amorphous InGaZnO4 of low density (5.53 g/cm³), Zn atom (bonded to 4 O; 2.33 Å from the defect) at interstitial H (charge +1; as a hydroxyl; nearest metals Ga at 2.3 Å, Zn at 2.3 Å, Zn at 2.7 Å, Ga at 2.8 Å and In at 3.0 Å); r2SCAN meta-GGA (remark: such values missed their lab check; a learned potential made the glass); ⁶⁷Zn NQCC (C_Q): 16.1 MHz; η (EFG): 0.71
bare wz-ZnO(10-10) surface, reaction WF5* → WF4* + F* (further dissociation; following WF6 → WF5* + F*; the grafted W is bonded to one O of the surface), 1.34 nm² cell; rev-vdW-DF2//r2SCAN+rVV10 (remark: not checked against measurements); activation barrier, largest rise from a minimum to a saddle: 0.54 eV; backward barrier from an intermediate: 0.41 eV
bare GaP (110) surface, reaction Be (adatom) + Ga (top layer) → Be (top layer) + Ga (adatom) (incorporation of an adatom), 1.25 nm² cell; r2SCAN+rVV10 (remark: its k-points omit Γ, so the gap may be too wide); highest occupied level of the slab (with Be as an adatom, relative to vacuum): -5.30 eV; lowest unoccupied level of the slab (with Be as an adatom, relative to vacuum): -3.83 eV; highest occupied level of the slab (with Be in the top layer, and the Ga atom that it displaced as an adatom nearby, relative to vacuum): -5.43 eV; lowest unoccupied level of the slab (with Be in the top layer, and the Ga atom that it displaced as an adatom nearby, relative to vacuum): -3.72 eV
aqueous acid–base equilibrium [As(C2H3O2)(OH)2] ⇌ H⁺ + [AsO(C2H3O2)(OH)]⁻, ligand, in any protonation state: acetate; ωB97M-V/SMD//B3LYP-D4 with 12 explicit outer waters (remark: this method missed its lab check; the method's mean absolute error on like measurements is 1.6 log units); acid dissociation exponent at 25 °C: 8.5; standard Gibbs free energy of reaction at 25 °C: 48.7 kJ/mol